First-principles data

compound & space group & case & theory & remark & result \\
\hline
tetragonal SrIr$_2$Ge$_2$ (strontium iridium germanide) & I4/mmm, no. 139 & - & GGA-PBEsol & - & phonon-limited resistivity along the most conductive direction at 300 K 11.55 uOhm cm; ratio of the largest to the smallest principal resistivity 2.19; electron-phonon resistivity at 77 K in the Ziman approximation 3.24 uOhm cm; phonon-limited temperature coefficient of resistivity α (300 K) 0.35 % per K; electron mean free time in the Drude model at 300 K 17.1 fs; ħω_p (PBEsol) 3.98 eV \\
orthorhombic ordered Ge$_{0.75}$Si$_{0.25}$O$_2$ & Cmmm, no. 65 & - & HSE06 hybrid DFT & - & calculated lowest direct bandgap 4.53 eV; crystallographic density D$_x$ 5.83 g/cm³; ΔE vs. competing phases 60 meV atom⁻¹ \\
rhombohedral TcRh$_3$ intermetallic & R$\bar{3}$m, no. 166 & - & r2SCAN meta-GGA & - & volume per atom 13.8 Å^3/atom \\
cubic Y$_3$Th intermetallic & Pm$\bar{3}$m, no. 221 & - & r2SCAN meta-GGA & the magnetic order is undecided & magnetization M 0.14 μB per atom \\
tetragonal TlPbSeCl & P4/mmm, no. 123 & - & r2SCAN+rVV10 & - & electron DOS mass 0.54 mₑ; minimum directional electron effective mass 0.22 mₑ; maximum directional electron effective mass 0.43 mₑ; energy of the next band above the CBM at the same k-point, relative to the CBM 0.40 eV; hole DOS mass 0.55 mₑ; m$_h$* along the lightest direction 0.11 mₑ \\
BaCo2Ga6Al3 & P6/mmm & - & r2SCAN meta-GGA & - & volume per atom 17.3 Å^3/atom \\
cubic ScZrTc$_4$ intermetallic & F$\bar{4}$3m, no. 216 & - & r2SCAN with the coupling to phonons & - & linear specific heat coefficient at the r2SCAN level 41.94 mJ/(mol K²) \\
tetragonal Sc$_4$Zr$_4$Pt$_7$Cu intermetallic & P4/mmm, no. 123 & wavelength: 633, thickness: 10 & GGA-PBEsol & - & minimum plasma energy over polarizations 3.33 eV; ω$_p$,mid/ω$_p$,max (principal values) 1; power reflection coefficient at 633 nm 62 %; plasmonic figure of merit −ε′/ε″ at 633 nm 0.75; lightness index L* 77; CIELAB a* 0.00 \\
monoclinic K$_2$NbO$_3$(OH) & Cm, no. 8 & - & DD-r2SCANH with spin-orbit coupling & - & DD-r2SCANH minimum direct gap minus fundamental gap 0.78 eV \\
triclinic Ac$_2$AsO$_4$(N$_3$) & P$\bar{1}$, no. 2 & - & r2SCAN+rVV10 & - & volume per atom 18.5 Å^3/atom \\
orthorhombic GeB$_5$O$_7$F$_3$ & Cmc2$_1$, no. 36 & - & r2SCAN meta-GGA & - & E$_{form}$ -2.51 eV/atom \\
orthorhombic WTcIr$_2$ intermetallic & Pmm2, no. 25 & compare: structure & GGA-PBE & - & DFT-PBE atomic volume 14.73 Å^3/atom; PBE formation energy -0.334 eV/atom \\
tetragonal Ir$_2$Pt$_3$Al$_2$P (iridium platinum aluminum phosphide) & P$\bar{4}$2m, no. 111 & - & GGA-PBE & - & crystallographic density D$_x$ 14.72 g/cm³; ΔE vs. competing phases 194 meV atom⁻¹; cohesive energy 5.75 eV/atom; density of states at the Fermi energy 0.48 per eV per atom \\
Nb2Pd & I4/mmm & - & r2SCAN, from the optical spectrum & - & intraband plasma energy ħω_p 4.96 eV \\
NaIrCdH6 & F-43m & - & r2SCAN meta-GGA & - & ε$_∞$ (r2SCAN) 4.60 \\
ThSe & Pm-3m & - & r2SCAN meta-GGA & - & ρ$_{ph}$(300 K) along the best-conducting direction (r2SCAN) 5.75 uOhm cm; ρ$_{max}$/ρ$_{min}$ over crystal directions in r2SCAN 1; electrical resistivity due to phonon scattering at 77 K, calculated with Ziman's formula and the r2SCAN functional 1.03 uOhm cm; r2SCAN relative temperature coefficient of the electron-phonon resistivity, d(ln ρ)/dT, at 300 K 0.35 % per K; Drude mean free time of electrons at 300 K from the r2SCAN functional 35.7 fs; ħω_p (r²SCAN) 4.88 eV \\